First-principles data

clean copper (111) surface, reaction C4H7O2* + H2O → nPrCOOH + OH* at a full inhibitor layer of butanoic acid (bound by nPrCOOH → C4H7O2* + ½ H2; 6.1 per nm²), lateral cell area 1.48 nm², under 10 Pa of gas by transition-state theory on r2SCAN+rVV10 (remark: this method missed its lab check on layers' densities and losses; may be too slow, as its settled product isn't used) -> Arrhenius activation energy for product desorption into the gas phase at 250 °C 0.80 eV, log10 of the attempt frequency for desorption of the volatile product in s⁻¹ at 250 °C 17.6, log10 k_des (k_des in s⁻¹) for the gaseous product at 250 °C 9.8
clean (100) surface of TiN, reaction [C4H3S]* + Mo(CO)6 → [C4H3S]Mo(CO)5* + CO at a full inhibitor layer of thiophene (bound by thiophene → C4H3S* + ½ H2; 3.9 per nm²), less one molecule per cell,, lateral cell area 1.78 nm², under 10 Pa of gas by transition-state theory on r2SCAN+rVV10 (remark: not checked against measurements; from a constrained structure, not a true saddle; with estimated vibrations) -> log10 of the net rate per site in s⁻¹ at 150 °C, ignoring competing reactions -10.7, log10 of the net rate per site in s⁻¹ at 250 °C, ignoring competing reactions -9.1, log10 of the net rate per site in s⁻¹ at 350 °C, ignoring competing reactions -7.9
clean ruthenium (0001) surface, reaction [C6H5S]* + Hf(NMe2)4 → NMe2* + [C6H5S]Hf(NMe2)3* (Hf(NMe2)4 = tetrakis(dimethylamido)hafnium) at a full inhibitor layer of benzenethiol (bound by PhSH → C6H5S* + ½ H2; 1.9 per nm²), 1.57 nm² supercell by r2SCAN+rVV10 (remark: not checked against measurements; from a constrained structure, not a true saddle) -> ΔETS (vs. separated reactants) 0.58 eV, ETS − EIS, with the adsorbed state as initial state (IS) 1.48 eV
OH-terminated amorphous Al2O3 (7.2 OH nm⁻²), reaction [C2H3O2]* + MoO2(acac)2 → acac* + [C2H3O2]MoO2(acac)* (MoO2(acac)2 = bis(acetylacetonato)dioxomolybdenum) at a full inhibitor layer of acetic acid (bound by AcOH + OH* → C2H3O2* + H2O; 5.4 per nm²), 1.11 nm² supercell by r2SCAN+rVV10 (remark: not checked against measurements; a higher saddle may lie on the way; crowded by its periodic images; from a constrained structure, not a true saddle; one patch of a glass that a learned potential made; the reference layer relaxed to a lower form; the slab has a lower form) -> ETS − EIS, with the adsorbed state as initial state (IS) 2.74 eV